{"formula": "MoSi2(112) surface reaction cyclo[CH(SiI3)CHCHCHCH]* → cyclo[CH(SiI2)CHCHCHCH]* + I* (tetragonal crystal structure, silicon termination)", "xc": "rev-vdW-DF2", "remark": "the barrier may be too low, as DFT didn't follow the whole path", "dTS(Si-I), breaking bond [angstrom]": 2.95, "imaginary frequency of the transition state (magnitude, rigid slab) [cm-1]": 27, "net adsorbate charge at the transition state from Bader analysis [e]": -1.43, "ΔZPE‡ (forward) [eV]": -0.04}
{"formula": "the reaction SiICH3* → SiCH3* + I* on Si-terminated C54-TiSi2(111)", "xc": "rev-vdW-DF2", "dTS(Si-I), breaking bond [angstrom]": 3.34, "imaginary frequency of the transition state (magnitude, rigid slab) [cm-1]": 47, "net adsorbate charge at the transition state from Bader analysis [e]": -0.39, "ΔZPE‡ (forward) [eV]": -0.02}
{"formula": "the reaction SiF2I2* → SiF2I* + I* on Ni-terminated δ-Ni2Si(100) (axes b < a < c)", "xc": "rev-vdW-DF2", "dTS(Si-I), breaking bond [angstrom]": 2.49, "imaginary frequency of the transition state (magnitude, rigid slab) [cm-1]": 72, "net adsorbate charge at the transition state from Bader analysis [e]": 0.04, "ΔZPE‡ (forward) [eV]": -0.01}
{"formula": "loss of one I atom from adsorbed SiH2I to the surface, forming SiH2* and I*, on Si-terminated TaSi2(10-12)", "xc": "rev-vdW-DF2", "dTS(Si-I), breaking bond [angstrom]": 2.90, "imaginary frequency of the transition state (magnitude, rigid slab) [cm-1]": 56, "net adsorbate charge at the transition state from Bader analysis [e]": -0.53, "ΔZPE‡ (forward) [eV]": -0.02}